Simulation summary

Calculations on an F atom (bonded to C; one of 3 alike) of gaseous trifluoroiodomethane (CF3I) (single molecule in vacuum) with HSE06 ΔSCF on r2SCAN+rVV10 geometries yield a F 1s ionization potential (IP, relative to vacuum, aligned to one experimental line) of 694.54 eV and a F 1s core-level shift (CLS) from the line of F bound to H in gas-phase HF of 0.22 eV.
With r2SCAN ΔSCF on r2SCAN+rVV10 geometries, we obtain for an F atom (in FN; bonded to N) of reacted NF3 (split into FN (on O) and 2 × F (on Hf)) on hydroxylated m-HfO2(-111) slab with 2.3 singly coordinated and 2.3 bridge-bonded OH groups per nm² of surface (coverage 0.76 × 10¹⁴ cm⁻²) (remark: its lab check passed, but had no case like this; other products may be lower; less sure, as electrons probably drifted into a level that the hole pulls down) a binding energy Eb of the fluorine 1s level with respect to the vacuum level of the surface without adsorbates (calibrated to one measured line) of 690.72 eV.